Simulation summary

[the study of a defect (r2SCAN, against HSE06's band edges)] β-FeP4, H_i center: defect formation energy E_f (EF at midgap, most favorable chemical potentials) = 1.67 eV
[the study of a defect (r2SCAN, against HSE06's band edges)] chalcopyrite MgSiAs2 (I-42d), Si on Mg's site: defect formation energy E_f (EF at midgap, most favorable chemical potentials) = 1.54 eV
[the study of a defect (r2SCAN, against HSE06's band edges)] ordered In1.5Ga0.5O3 (Ia-3), N_i center: defect formation energy E_f (EF at midgap, most favorable chemical potentials) = 4.30 eV, midgap interstitial formation energy E_form relative to the elemental phase = 3.27 eV
[the study of a defect (r2SCAN+rVV10, against HSE06's band edges)] AlMg2AgTe4 (I-42m), Co_Al center: defect formation energy E_f (EF at midgap, most favorable chemical potentials) = 0.65 eV
[the study of a defect (r2SCAN, against HSE06's band edges, with one trapped carrier's self-interaction removed)] Ca14HgCdO16 (P4/mmm), Y on Ca's site: defect formation energy E_f (EF at midgap, most favorable chemical potentials) = 0.24 eV
[the study of a defect (r2SCAN, against HSE06's band edges)] wurtzite ZnO, S_i center: defect formation energy E_f (EF at midgap, most favorable chemical potentials) = 3.87 eV, midgap interstitial formation energy E_form relative to the elemental phase = 3.32 eV
[the study of a defect (r2SCAN, against HSE06's band edges)] wurtzite-stannite HgCu2GeS4 (Pmn2_1), F_i center: defect formation energy E_f (EF at midgap, most favorable chemical potentials) = 1.40 eV, midgap interstitial formation energy E_form relative to the elemental phase = -1.83 eV
[the study of a defect (r2SCAN, against HSE06's band edges)] BeZn3Se4 (P-43m), W_Zn center: defect formation energy E_f (EF at midgap, most favorable chemical potentials) = 3.79 eV
[the study of a defect (r2SCAN+rVV10, against HSE06's band edges)] Au2(SeO3)2(SeO4) (Cmc21), N on O's site: defect formation energy E_f (EF at midgap, most favorable chemical potentials) = 2.67 eV
[the study of a defect (r2SCAN+rVV10, against HSE06's band edges, with one trapped carrier's self-interaction removed)] ordered Mg0.5Cd0.5Te0.25Se0.75 (C2), P_Se center: defect formation energy E_f (EF at midgap, most favorable chemical potentials) = 1.13 eV, ΔHf of the defect at EF = E_VBM + Eg/2 on its energetically preferred site, in its most favorable growth limit = 1.13 eV
[the study of a defect (r2SCAN+rVV10, against HSE06's band edges, with one trapped carrier's self-interaction removed)] Zn3TeSe2 (Cc), Tl_Zn center: defect formation energy E_f (EF at midgap, most favorable chemical potentials) = 1.18 eV, ΔHf of the defect at EF = E_VBM + Eg/2 on its energetically preferred site, in its most favorable growth limit = 1.15 eV
[the study of a defect (r2SCAN, against HSE06's band edges, with one trapped carrier's self-interaction removed)] BaSnF6 (R-3), In on Sn's site: defect formation energy E_f (EF at midgap, most favorable chemical potentials) = 0.02 eV
[the study of a defect (r2SCAN, against HSE06's band edges)] K2NiF4-type Ca2GeO4, Fe_Ge center: defect formation energy E_f (EF at midgap, most favorable chemical potentials) = -0.44 eV
[the study of a defect (r2SCAN, against HSE06's band edges)] InBi3O6 (R-3), Cu_i center: defect formation energy E_f (EF at midgap, most favorable chemical potentials) = 1.52 eV, midgap interstitial formation energy E_form relative to the elemental phase = 1.52 eV
[the study of a defect (r2SCAN, against HSE06's band edges)] stannite-type SnHgCu2S4, F_i center: defect formation energy E_f (EF at midgap, most favorable chemical potentials) = 1.50 eV, midgap interstitial formation energy E_form relative to the elemental phase = -1.85 eV
[the study of a defect (r2SCAN, against HSE06's band edges)] pyrite-type SiN2, P_Si center: defect formation energy E_f (EF at midgap, most favorable chemical potentials) = 1.71 eV